r2SCAN+rVV10 predicts that carbon ditelluride (CTe$_{2}$) in P4$_{2}$/mnm has a CBM effective mass of 0.61 m0.
r2SCAN+D3(BJ) gives C$_{9}$H$_{9}$NO$_{2}$ in P-1 (+2.4% (001) biaxial strain, out-of-plane dimension fixed) a CBM effective mass of 1.56 m0.
WC predicts that B1 aluminium nitride (uniaxially strained by -1.5% along [001]) has a CBM effective mass of 0.40 m0.
PBEsol gives BaLa$_{2}$Nb$_{2}$O$_{9}$ in I4/mmm (uniaxially strained by -1% along [100]) a CBM effective mass of 0.41 m0.
HSE06+D3 gives Si$_{2}$H$_{6}$Zn in P2$_{1}$/c a CBM effective mass of 0.53 m0.
PBEsol predicts that Al3GaO4 in C2 (remark: doubtful) has a CBM effective mass of 0.87 m0.
HLE16 gives gittinsite (CaZrSi$_{2}$O$_{7}$) (remark: doubtful) a CBM effective mass of 5.21 m0.
rVV10 predicts that C$_{16}$H$_{4}$F$_{6}$P$_{2}$Se$_{2}$ in P-1 (at p = 3 GPa) has a CBM effective mass of 2.89 m0.